Compound; Symmetry; lab value; Functional; Remark; Theoretical energy band gap [eV]
Co2Be9B; R3m; -; DFT (r2SCAN); -; 0.00
tetragonal Pt₂HgCd; I4/mmm; -; DFT (r2SCAN); -; 0.00
monoclinic indium(II) sulfide (InS); P2/m; InS (β, orthorhombic, Pnnm): band gap = 2.07 eV (indirect); DFT (r2SCAN); -; 1.82
hexagonal Zn₄GaAl; P6̄m2; -; DFT (r2SCAN); -; 0.00
triclinic Ga₇Ti₂V₇O₃₂; P1; -; hybrid DFT (HSE06); -; 3.32
monoclinic Bi₈TiF₆; C2/m; -; DFT (r2SCAN); -; 1.00
monoclinic Li₂Ni₁₉Si₆O₃₂; C2/m; -; hybrid DFT (HSE06); -; 4.32
trigonal SrMgZnN₂; P3; -; hybrid DFT (HSE06); -; 2.15
tetragonal Li₂Ti₃Pd₂CuIn₃; I4̄m2; -; HSEsol; -; 0.35
monoclinic K₄Tl₈La₄SeS₁₁; Pm; -; hybrid DFT (HSE06); -; 2.23
KInSb4; C2; -; hybrid DFT (HSE06); -; 1.51
tetragonal Sr₃In₂O₆; I4/mmm; -; hybrid DFT (HSE06); -; 2.26
triclinic TlLa₂VMo₂O₁₂; P1̄; -; G0W0 with spin-orbit coupling; -; 4.55
orthorhombic AlGe₈Sb; Pmn2₁; -; r2SCAN+rVV10; -; 0.37
hexagonal ScMoN₂; P6₃/mmc; -; DFT-PBEsol; -; 0.00
PdSiSe; Pca21; -; hybrid DFT (HSE06); -; 0.40
Cs4Hg3ZnGa4Te12; C2/c; -; DFT (r2SCAN); -; 1.35
trigonal InAl₂BiSb₂; P3m1; -; hybrid DFT (HSE06); -; 0.78
cubic Y₂Pd₂O₇; Fd3̄m; -; DD-r2SCANH with spin-orbit coupling; -; 2.48
Bi2ZnTiO6; Pc; -; hybrid DFT (HSE06); -; 3.26
hexagonal Al₃O₃N; P6₃/m; -; hybrid DFT (HSE06); -; 2.72
rutile HfO2; P42/mnm; HfO2 (phase not stated): band gap = 5.68 eV; DFT (r2SCAN); -; 4.53
rhombohedral InAl₃As₄; R3m; -; hybrid DFT (HSE06); -; 1.66
monoclinic CaBi₂O₄; C2/c; -; hybrid DFT (HSE06); -; 3.67
CuPd3O4; Cmmm; -; hybrid DFT (HSE06); -; 1.24
orthorhombic CuSbSe; Pbcn; -; r2SCAN+rVV10; -; 0.00
cubic Dy₄MgRu; F4̄3m; -; DFT (r2SCAN); 4f levels left out; 0.00
monoclinic BeAl₄Te₇; P2₁; -; HSEsol; -; 1.98
tetragonal WRu; P4/mmm; WRu (phase not stated): band gap = 0 eV (a metal, no gap); DFT (r2SCAN); -; 0.00
monoclinic Ba₂CdTe₄; Pc; -; hybrid DFT (HSE06); -; 0.06
Sn5SiO3; P21; -; DFT (r2SCAN); -; 0.00
cubic Mg₂Ni₂₀GeB₆; Fm3̄m; -; DFT (r2SCAN); -; 0.00